First-principles data

cubic Be27S26 (beryllium sulfide) [F-43m] by a learned potential, on a structure that the potential relaxed and DFT didn't => volume by a learned potential, on a structure that it relaxed and DFT didn't 14.24 Å³ per atom, formation energy by a learned potential, on a structure that it relaxed and DFT didn't -1.236 eV per atom, energy above rivals by a learned potential, on a structure that it relaxed and DFT didn't 56 meV per atom
hexagonal CuMgZr2N4 (copper magnesium zirconium nitride) [P6_3/mmc] by a learned potential, on a structure that the potential relaxed and DFT didn't => volume by a learned potential, on a structure that it relaxed and DFT didn't 12.47 Å³ per atom, formation energy by a learned potential, on a structure that it relaxed and DFT didn't -1.002 eV per atom, energy above rivals by a learned potential, on a structure that it relaxed and DFT didn't 272 meV per atom